According to r²SCAN (VASP), substitutional O on the C site at the (4,1) stacking fault on the (0001) plane in SiC [P6_3mc, #186] (polytype 4H, Zhdanov sequence running towards the Si face, q = 0, referenced to its cubic (k) site in the bulk) (remark: not checked against measurements; a lower structure may be missing) has a site energy E_site in cubic (ABC) stacking at a distance of 0.3 Å from the central plane of the fault in the anion-face direction of -0.273 eV, an E_site at d = 2.2 Å from the fault center (cation-face side, cubic layer) of -0.042 eV, a site energy E_site in cubic (ABC) stacking at a distance of 2.8 Å from the central plane of the fault in the anion-face direction of -0.272 eV, a site energy ΔE in a hexagonal (h) stacking environment, 4.7 Å from the centre of the planar defect towards the cation-terminated face of 0.117 eV and an E_site (hexagonal stacking, 10.4 Å from the fault midplane toward the anion face) of 0.150 eV.
According to r²SCAN (VASP), Sb solute atom at an As lattice site, coherent TB on (111), in GaAs [F-43m, #216] (rotation twin, charge state 0, relative to the same site in the bulk) (remark: not checked against measurements) has a site energy ΔE in a hexagonal (h) stacking environment, 1.2 Å from the centre of the planar defect towards the cation-terminated face of -0.019 eV, a site energy E_site in cubic (ABC) stacking at a distance of 2.1 Å from the central plane of the fault in the anion-face direction of -0.009 eV, an E_site at d = 4.5 Å from the fault center (cation-face side, cubic layer) of -0.001 eV and a site energy E_site in cubic (ABC) stacking at a distance of 5.3 Å from the central plane of the fault in the anion-face direction of -0.001 eV.